| crystal | symmetry | case | theory | remark | E$_{surf}$ [J/m^2] |
|---|---|---|---|---|---|
| MgZn2SSe2 | P3m1 | (11-20) surface, 6.0 Å film | AM05 | doubtful: it includes the strain energy of another functional's geometry | 0.48 |